Computed values

Within LDA on r2SCAN+rVV10 geometries, an isolated slab with 8 metal-atom layers built from bulk P21/c ZrO2 in the (110) orientation (at -3% biaxial strain, bare) (remark: not checked against measurements) is found to have a surface energy (mean of both faces, relative to the equally strained crystal) of 1.72 J/m^2, an energy with respect to strain-free monoclinic bulk (P21/c) of 510.2 meV per cation, a bulk energy change from the unstrained monoclinic (P21/c) phase to the parent crystal at the slab's strain of 25.1 meV per cation and a size of the vacuum-level shift from one face to the other of 0.00 eV.
Within PBEsol on r2SCAN+rVV10 geometries, an isolated slab with 5 metal-atom layers built from bulk P21/c HfO2 in the (-111) orientation (with 4 × (O replaced by NH) on each face per 44 Å² cell) (remark: not checked against measurements) is found to have a surface energy (mean of both faces, relative to the crystal and free NH3 and H2O at 0 K) of 2.69 J/m^2, a total energy referenced to the monoclinic (P21/c) bulk crystal and isolated NH3 and H2O at T = 0 K of 732.1 meV per cation and a reaction energy relative to the bare film per O replaced by NH, with NH3 consumed and H2O released (negative if favorable) of 1.029 eV.
Within r2SCAN+rVV10, a freestanding (010)-oriented antipolar Pbca Hf0.5Zr0.5O2 thin film with a thickness of 4 cation layers (indexed on a 10.0 × 5.2 × 5.1 Å cell, Hf and Zr in alternate planes, bare) (remark: not checked against measurements) is found to have a surface energy (mean of both faces) of 2.05 J/m^2, an E − E(bulk monoclinic P21/c) of 832.7 meV per cation, a ΔE_bulk of the parent phase relative to the m-phase (P21/c) of 21.6 meV per cation and a size of the vacuum-level shift from one face to the other of 0.01 eV.